{"compound": "Ba1 S4 Zr2", "space_group": "I4/mmm", "method": "r2SCAN+rVV10", "magnetic moment [Bohr magnetons per atom]": 0.00}
{"compound": "Cu2 P2 Tl1 Y1", "space_group": "P-3m1", "method": "r²SCAN", "magnetic moment [Bohr magnetons per atom]": 0.00}
{"compound": "Ca2 In3 La7 N3", "space_group": "Cmmm", "method": "GGA-PBE", "magnetic moment [Bohr magnetons per atom]": 0.00}
{"compound": "Ca7 In2 Ni11", "space_group": "P-3m1", "method": "GGA-PBE", "magnetic moment [Bohr magnetons per atom]": 0.00}
{"compound": "As4 Cu1 Mg3 Zn2", "space_group": "Pm", "method": "r²SCAN", "magnetic moment [Bohr magnetons per atom]": 0.00}
{"compound": "As2 Fe2 U1", "space_group": "I4/mmm", "method": "r²SCAN", "magnetic moment [Bohr magnetons per atom]": 1.62}
{"compound": "Al1 In1 S3", "space_group": "P63mc", "method": "HSE", "magnetic moment [Bohr magnetons per atom]": 0.00}
{"compound": "Be2 Cu5 Mn1", "space_group": "I4/mmm", "method": "r²SCAN", "remark": "the magnetic order is undecided", "magnetic moment [Bohr magnetons per atom]": 0.53}